Computed values

At the rev-vdW-DF2 level, the CCH2CH2CCCH2CHC adsorbate on Ru(0001) (remark: this method missed its lab check) shows an E_f (vs. CH4(g), H2(g)) of 6.12 eV.
At the HSE06 (relaxed in HSE06) level, F on O's site in amorphous Ga-Zn oxide (Ga:Zn = 2:1) (at an O site originally bonded to Ga at 1.82 Å, Ga at 1.84 Å, Zn at 1.95 Å, Fermi level at the conduction band minimum, against ½F2 and ½O2) (remark: a learned potential made the glass; not checked against measurements; one site in one model; includes a lasting rearrangement of the glass) shows an E^f (q = +1) of -0.24 eV and an E^f (q = -1) of 0.46 eV.
According to r²SCAN+rVV10//rev-vdW-DF2, CH3N(C)CH2CH2NCH3 adsorbed on NiAl(110) exposing both Al and Ni atoms (remark: the same calculation in rev-vdW-DF2 missed its lab check) has a reaction energy to form it from the gases CH4, NH3 and H2 of 6.14 eV.
At the RPBE//rev-vdW-DF2 level, CC(C)O adsorbed on Mo(110) (remark: the same calculation in rev-vdW-DF2 missed its lab check; some starts fell apart, so it may be short-lived) shows a reaction energy to form it from the gases CH4, H2O and H2 of 4.80 eV.
At the DD-PBE0 level, a single N-for-O substitution in amorphous-phase InGaZnO4 (EF = E_CBM, chemical potentials from ½N2 and ½O2, O site with bonds of 1.97 Å to Zn, 2.01 Å to Ga, and 2.11 and 2.54 Å to In before substitution) (remark: a learned potential made the glass; not checked against measurements, and a related check on crystals missed; a single hole may be bound too weakly; one site in one model) shows an E^f (q = 0) of 4.82 eV.
According to DFT-HSE06, interstitial O near the interface of SiO2 on Si(110) (2.0 Å into the Si from interface 1, bonded to 2 Si at charge 0, Fermi level at the VBM of Si, against O2 molecules) (remark: one site in one model; not checked against measurements) has a defect formation energy E_f for q = 0 of -3.20 eV.
According to RPBE//rev-vdW-DF2, CH2C(O)CHC(CH2)O on O/Rh(111) at an O precoverage of 6.0 atoms/nm² (simulation cell of 1.01 nm² in the surface plane) (remark: the same calculation in rev-vdW-DF2 missed its lab check on clean surfaces) has a reaction energy to form it from the gases CH4, H2O and H2 of 8.23 eV and a shift in adsorption energy vs. the clean surface (positive if weaker) of 1.10 eV.
At the r²SCAN+rVV10//rev-vdW-DF2 level, cyclo[C(C)CCHCHCH] adsorbed on Ir(111) (remark: the same calculation in rev-vdW-DF2 missed its lab check) shows an E_f (vs. CH4(g), H2(g)) of 7.23 eV.